r2SCAN+D3(BJ)-ATM predicts that monoclinic Ca$_4$Ag$_4$BiSb$_3$ (calcium silver bismuth antimonide) (Pm) has an energy of mixing from CaAgSb and CaAgBi in the Pnma structure of 1.436 meV/atom.